crystal, symmetry, case, functional, remark, result
C6H14O5, "C2, No. 5", at 4.5 GPa, HSE06+D3(BJ), -, theoretical bandgap 7.73 eV
Ca2Cu2Zn, "Immm, No. 71", -, MACE-MPA-0 (machine-learned potential), -, volume 21.1 Å3/atom
PbS3Sr2, "Immm, No. 71", -, DFT-HSE06, -, E_f -1.75 eV atom⁻¹
Hg3Pb2Rb2S8, "P-1, No. 2", -, DFT-PBEsol, -, K0 19 GPa
PtSi4Ti3, "Pm, No. 6", +0.75% uniaxial strain along [001], rSCAN, -, average DOS within approximately ±0.2 eV of the Fermi level 0.562 states/eV per atom
Co3Ti5, "P4/mmm, No. 123", -, DFT-r2SCAN, -, net magnetization 0.24 μB/atom
PbMn2Cl6, P-31m, -1% uniaxial strain along [0001], DFT (LDA), -, "maximum site-projected spin moment 4.256 μB; magnetocrystalline anisotropy energy (positive for an easy axis) -0.047 meV atom⁻¹; volumetric magnetocrystalline anisotropy Kmc (positive for easy axis, negative for easy plane) -0.304 MJ/m³; orbital part of the moment on the most strongly magnetic element 0.009 μB"
Cd2PdPt3Y2, "P3m1, No. 156", -, DFT-r2SCAN, -, average DOS within approximately ±0.2 eV of the Fermi level 0.376 states/eV per atom; polycrystalline shear modulus in the Voigt-Reuss-Hill approximation 39.44 GPa; aggregate Young's modulus Y (VRH) 106.9 GPa; elastic stiffness constant C11 182.8 GPa; elastic stiffness constant C12 106.7 GPa; elastic stiffness constant C13 87.95 GPa
monoclinic silver carbonate, -, +0.75% uniaxial strain along [100], DFT-PBEsol, -, electron effective mass 0.78 m₀
Br4Cl2Ge3, "P-3m1, No. 164", -, rev-vdW-DF2, doubtful, hole conductivity effective mass (directional harmonic mean) 3.605 m₀
Ag2HgSnS3Se, Pc, -, WC, doubtful: it includes the strain energy of another functional's geometry, E_f -0.18 eV atom⁻¹
Cs2Na2HgSb2, R-3m, -, PET-MAD-S 1.6 (machine-learned potential), without LO-TO splitting, maximum zone-center phonon frequency (no LO-TO splitting) 195 cm^-1